Computed values

[PBEsol] wurtzite Al0.67Sc0.33N with In on 4.17% of the cation sites, stress-free, one quasi-random Al30Sc16In2N48 cell (remark: the same calculation in HSE06 missed its lab check): computed band gap E_g (counting any defect levels) = 3.25 eV
[HSE06 on r2SCAN+rVV10 geometries] Pca2₁ HfO2 with 12.5% Bi on cation sites, compensated by vacancies on 3.12% of O sites, stress-free, one quasi-random Hf28Bi4O62 cell, uniform polarization reversal through the tetragonal structure: computed band gap E_g (at the transition state) = 3.30 eV
[LDA] rock salt AlN with La on 4.17% of the cation sites, stress-free, one quasi-random Al46La2N48 cell (remark: the same calculation in HSE06 missed its lab check): computed band gap E_g (counting any defect levels) = 3.97 eV
[HSE06 on r2SCAN+rVV10 geometries] rutile-structured TiO2 with Al-for-Ti and Cl-for-O substitutions (2 and 2, respectively, per 8-f.u. supercell), lowest arrangement found, stress-free, space group Cm (remark: not checked against measurements): computed band gap E_g = 3.86 eV
[HSE06 on r2SCAN+rVV10 geometries] tetragonal (P42/nmc) Hf0.5Zr0.5O2 with Ba on 3.12% of the cation sites and compensating vacancies on 1.56% of the O sites, stress-free, one quasi-random Zr16Hf15BaO63 cell (remark: not checked against measurements; the tetragonal cell is distorted, and is tetragonal only on average): computed band gap E_g (counting any defect levels) = 5.59 eV
[r²SCAN] antipolar o-ZrO2 (Pbca) with 6.25% Gd cation substitution compensated by 1.56% vacancies on the O sublattice, clamped to the polar phase's (001) plane at +2% biaxial strain, in its own lowest orientation, one quasi-random Zr30Gd2O63 cell (remark: not checked against measurements; 4f levels left out): computed band gap E_g (counting any defect levels) = 3.96 eV
[HSE06 on r2SCAN+rVV10 geometries] ZrO2:Si (6.25 cat%) in the monoclinic P21/c phase, clamped to the polar phase's (111) plane at +3% biaxial strain, in its own lowest orientation, one quasi-random Zr30Si2O64 cell (remark: not checked against measurements): computed band gap E_g (counting any defect levels) = 5.19 eV
[HSE06 on r2SCAN+rVV10 geometries] tetragonal HfO2:C (P42/nmc, C at 3.12% of cations), stress-free, one quasi-random Hf31CO64 cell (remark: not checked against measurements; the tetragonal cell is distorted, and is tetragonal only on average): computed band gap E_g (counting any defect levels) = 6.10 eV
[HSE06 on r2SCAN+rVV10 geometries] polar orthorhombic (Pca21) HfO2, (101) film at 0% biaxial strain (remark: not checked against measurements): computed band gap E_g = 6.14 eV
[HSE06 on r2SCAN+rVV10 geometries] polar orthorhombic ZrO2 (space group 29) with a cation-site Sn fraction of 18.8%, stress-free, one quasi-random Zr26Sn6O64 cell, uniform polarization reversal with the polar and spacer layers swapping roles: computed band gap E_g (at the transition state) = 5.59 eV
[HSE06 on r2SCAN+rVV10 geometries] Y,Nb co-doped antipolar orthorhombic Pbca ZrO2 with 6.25% Y and 6.25% Nb on the cation sites, clamped to the polar phase's (001) plane at 0% biaxial strain, in its own lowest orientation, one quasi-random Zr28Y2Nb2O64 cell (remark: not checked against measurements): computed band gap E_g (counting any defect levels) = 4.72 eV
[LDA] wurtzite GaN with 25% Er on the cation sublattice, stress-free, one quasi-random Ga36Er12N48 cell (remark: the same calculation in HSE06 missed its lab check; 4f levels left out): computed band gap E_g (counting any defect levels) = 2.06 eV